1. Ti3Ga (Pmmn), (100) surface, 9.2 Å film: WC calculated electronic band gap 0.00 eV
2. PdIrSi2(010) surface (P21/m, #11), 10.5 Å slab: r2SCAN meta-GGA calculated electronic band gap 0.00 eV